First-principles data

| Crystal | System | Method | Remark | C_Q(¹⁷O) [MHz] |
|---|---|---|---|---|
| amorphous In-Ga-Zn-O (In:Ga:Zn = 2:1:3) | O atom (bonded to 1 In and 3 Zn at 1.93 to 2.22 Å), undefected host, quenched structure no. 5 | HSE06 on r2SCAN geometries | such values missed their lab check; a learned potential made the glass | -1.72 |
| amorphous In-Zn-O with In:Zn = 2:1 | O atom (bonded to 3 In; 2.63 Å from the defect) at an O vacancy (charge 0; the missing O was bonded to 4 In; nearest metals In at 1.7 Å, In at 2.4 Å, In at 2.5 Å, In at 2.8 Å and Zn at 3.7 Å) | HSE06 on r2SCAN geometries | such values missed their lab check; a learned potential made the glass; includes a lasting rearrangement of the glass | 5.18 |
| amorphous In-Ga-Zn-O (In:Ga:Zn = 1:3:2) | O atom (bonded to 1 In, 2 Ga and 1 Zn; 3.02 Å from the defect) at interstitial H (charge +1; as a hydroxyl; nearest metals Zn at 2.5 Å, Zn at 2.5 Å, In at 2.6 Å, In at 2.7 Å and In at 2.8 Å) | HSE06 on r2SCAN geometries | such values missed their lab check; a learned potential made the glass | -1.19 |
| a-InGaZnO4 obtained at a quenching rate of 3 K ps⁻¹ | O atom (bonded to 1 In, 1 Ga and 2 Zn; to 2 In, 1 Ga and 1 Zn without the defect; 3.65 Å from the defect) at an O vacancy (charge +2; the missing O was bonded to 2 In and 1 Ga; nearest metals In at 2.0 Å, Ga at 2.1 Å, Ga at 2.5 Å, In at 2.7 Å and Ga at 3.3 Å) | HSE06 on r2SCAN geometries | such values missed their lab check; a learned potential made the glass | 3.34 |